Simulation summary

rVV10 run on ZrBr2I2 in P-1, neutral interstitial copper atom, 30-atom cell (remark: doubtful: it relaxed to a cell whose proportions differ from the given one's by over 8%) finished: computed max. energy gap near EF = 1.323 eV, computed highest occupied to lowest unoccupied eigenvalue gap = 0.235 eV